Simulation summary

With r2SCAN+rVV10, we obtain for an O atom (in C4H12NO3Si; bonded to O and Si) of the adsorbed product of the step O-SiH2(NHtBu)* + O3 → O-SiH(NHtBu)(OOOH)* (earlier: SiH2(NHtBu)2 binds at O-H and loses NHtBu as tBuNH2) on α-cristobalite SiO$_{2}$(101) slab with single (Q3) silanols at a coverage of 4.9 nm⁻² (surface coverage 0.61 nm⁻²) (remark: the product may have lower forms) an interatomic distance between bonded O atoms of 1.46 Å, a length of the O–Si bond of 1.67 Å and a z − z(top heavy atom of the adsorbate-free surface) of 2.3 Å.